Simulation summary

We ran one-shot HSE06 on r2SCAN+rVV10 orbitals and geometries on an antipolar Pbca HfO2 (001) slab in vacuum (6 cation layers) (both surfaces with 2 × (2 F in place of one O) per 52 Å² cell each, indexed to a 10.0 Å × 5.2 Å × 5.0 Å cell) (remark: not checked against measurements; the k-mesh can miss a band edge) and found that its χ (bulk CBM, two-surface average) is 3.73 eV.